Al2In2NP3 [P3m1], neutral N vacancy, 32-atom cell by rMS-RPBEl (remark: doubtful: the moment doesn't fit the electron count, so bands are partly filled on this k-mesh) -> net spin magnetization integrated over the cell 0.786 μ_B, highest spin magnetic moment among all atomic sites 0.065 μ_B
CuAgSc4 [P4/mmm], Cd at the Cu position, 1 in 4 by GAM -> D(E) averaged from about 0.4 eV below to about 0.4 eV above EF 1.535 states/eV per atom, highest spin magnetic moment among all atomic sites 0.017 μ_B